- hafnium oxide (space group Pca2₁, no. 29), vacancy–Y defect pair (Vac_O–Y_Hf), most stable geometry for each charge state: hybrid DFT (HSE06) (remark: not checked against measurements) charge-state +1 relaxation volume, Fermi level pinned to the valence band edge 5.3 Å3, V_rel (q = +1, E_F = CBM) 6.7 Å3, biaxial strain coefficient of the formation energy ((001) plane, tensile strain positive) in charge state +1, Fermi energy at the valence-band maximum -54 meV/%, ∂E_form/∂ε for [100] uniaxial loading with free lateral relaxation, tensile strain positive, charge +1, Fermi energy at the VBM -34 meV/%
- tellurobismuthite (bismuth telluride), substitutional Si on the Te site, 6c site, 3 Bi and 2 Te neighbors at an average distance of 3.36 Å: r2SCAN+rVV10 with HSE06 band edges (remark: a further charge may be stable; a charge may not be stable; this method missed its lab check) highest stable charge state 4 e
- a-TiO₂, one N2 molecule, at one cell's bottleneck, in a ring of 5 Ti and 5 O atoms, centred 1.59 Å from the nearest atom of the undisturbed glass, closest contact N to O 2.25 Å: transition-state theory on r2SCAN+rVV10 (remark: not checked against measurements; a learned potential made the glass; bonds of the glass change; uncertain by an order of magnitude or more; a real film may be far more permeable) log10 P at 25 °C for that cell (dilute-gas permeability P in mol/(m·s·Pa)) -70.9, log10 P at 200 °C for that cell (dilute-gas permeability P in mol/(m·s·Pa)) -50.5, log10 P at 400 °C for that cell (dilute-gas permeability P in mol/(m·s·Pa)) -40.1
- gas-phase dissociation Zr(OMe)4(SMe2)⁻ → Zr(OMe)4⁻ + Me2S: ωB97M-V//ωB97X-D3(BJ) (remark: not checked against measurements; more diffuse functions might bind the anion more; the ion is at best metastable) ΔE_diss(0 K) 0.25 eV
- titanium diboride (space group P6/mmm, no. 191), AlB₂ structure, sheared on the (0001) plane in the [21̄1̄0] direction, all other stresses zero: RPBE τ_true(γ = 1.4%) 3.45 GPa, τ_true(γ = 3.5%) 8.56 GPa, τ_true(γ = 7%) 16.7 GPa, τ_true(γ = 10.5%) 24.1 GPa, τ_true(γ = 14%) 30.4 GPa, τ_true(γ = 17.5%) 35.4 GPa
- surface reaction of adsorbed AlH₃I with adsorbed Cu, giving adsorbed AlH₂I and CuH, on the mixed Al/Cu-terminated (001) face of η2-CuAl with axes ordered b < c < a: harmonic transition-state theory on rev-vdW-DF2 (remark: this method missed its lab check on barriers; the saddle is only one stage's, and another may be higher; DFT didn't follow the whole path) log10(k_f/s⁻¹) at 200 °C, per site at unit coverages 7.5, log10(k_f/s⁻¹) at 300 °C, per site at unit coverages 8.6, log10(k_f/s⁻¹) at 400 °C, per site at unit coverages 9.3, log10(k_rev/s⁻¹) at 300 °C, per site at unit coverages 5.7
- the reaction TiCl4* → TiCl3* + Cl* on Al-terminated γ-TiAl(110) precovered with 6.6 C2H5 per nm², 1.37 nm² cell: optB88-vdW//rev-vdW-DF2 (remark: the same calculation in rev-vdW-DF2 missed its lab check on clean surfaces' barriers; the saddle has no imaginary mode on a rigid slab; the surface itself rearranges; the layer rearranges into a higher form than its reference, and a lower one may exist; may include a further rebuilding of the surface; it binds differently on the clean surface) ΔE_a,app (covered − clean), with gas-phase reference states 2.98 eV
- α-cristobalite SiO2(101) with 4.9 single silanols per nm², band of the bend of OH bonded to Hf and Si (one mode per cell) at the reacting site before the step O-HfCl3* + glycol → O-HfCl2(OCH2CH2OH)* + HCl (earlier: HfCl4 binds at O-H and loses Cl as HCl), 1.6 nm² cell: DFT (PBEsol) (remark: not checked against measurements) IR band intensity per simulation cell (electric field along the surface normal) 110 km/mol
- formation of CHOH* and O* from HCOOH* on the Mo(110) slab with EtCp preadsorbed at a surface density of 2.3 nm⁻², slab cell with a surface area of 1.75 nm²: rev-vdW-DF2 d(O–C) at the transition state for the bond being cleaved 1.91 angstrom, transition-state imaginary-mode wavenumber with immobile slab atoms, sign dropped 471 1/cm, net Bader charge of the adsorbate at the transition state -1.31 e, E_ZPE(TS) − E_ZPE(IS) -0.06 eV
- 4H-SiC (space group P63mc), O on C's site next to Ti on Si's site, 4H polytype, charge -1, spin 1/2, on the hexagonal site of C and the quasi-cubic site of Si, about Cs symmetry, nucleus: Si with 4 C at 1.84 to 1.91 Å, 3.34 Å from the atom with the most spin, mean of 2 alike: PBEsol on HSE06 geometries local spin population from Voronoi analysis 0.008 electrons
- Co(CH₂CHCH₂)(CO)₃ on the Co/Si-terminated (100) surface of CoSi at an initial N(CH₃)₂ coverage of 2.6 nm⁻², slab cell with a surface area of 1.56 nm²: rev-vdW-DF2 (remark: an adsorbed state may be short-lived) shortest interfacial Co–Si bond, adsorbate Co to surface Si 2.42 angstrom, d_min(Co_ads-Co_surf) 2.65 angstrom, shortest interfacial C–Co bond, adsorbate C to surface Co 1.80 angstrom, shortest interfacial C–Si bond, adsorbate C to surface Si 2.05 angstrom, shortest interfacial O–Co bond, adsorbate O to surface Co 2.08 angstrom, max. Co-C bond length (adsorbate) 2.16 angstrom
- iron monoaluminide (space group Pm3̄m, no. 221), tensile loading in the [110] direction, uniaxial stress state: DFT (r2SCAN) (remark: a lower, probably false magnetic state was set aside; run without spin, though a magnetic state lies lower at the highest stress; past the first instability in r2SCAN) [001] lateral strain at a longitudinal tensile strain of 7.5% -3.1 %, [001] lateral strain at a longitudinal tensile strain of 10% -3.7 %, [001] lateral strain at a longitudinal tensile strain of 12.5% -4.1 %, [001] lateral strain at a longitudinal tensile strain of 15% -4.4 %, [001] lateral strain at a longitudinal tensile strain of 17.5% -4.8 %, [001] lateral strain at a longitudinal tensile strain of 20% -5.0 %